Within LDA, spinel HgCr$_2$S$_4$ is found to have an atomic volume of 18.1 A^3/atom.

orthorhombic Ag$_2$CuSn (Pmn2$_1$) was studied in PBEsol, where its atomic volume equals 16.8 A^3/atom.

tetragonal Pd$_5$B (I4/mmm) was studied in PBE, where its atomic volume equals 14.3 A^3/atom.

trigonal AgSn (P3m1) was studied in r2SCAN, where its atomic volume equals 22.2 A^3/atom.

Within MEAM (force field), tetragonal MnFeNi$_6$ (P4/mmm) ((001)-plane biaxial strain: +1.6%) is found to have an atomic volume of 11.4 A^3/atom.

trigonal Sn$_2$Ga$_2$Te$_5$ (P$\bar{3}$m1) was studied in LDA, where its atomic volume equals 28.0 A^3/atom.

Within PET-OMAD-S (machine-learned potential), AuCuSn2 (R3) is found to have an atomic volume of 20.4 A^3/atom.

Within PBE+D3(BJ), tetragonal LiNaO (P4/nmm) ((001)-plane biaxial strain: -0.8%) is found to have an atomic volume of 9.8 A^3/atom.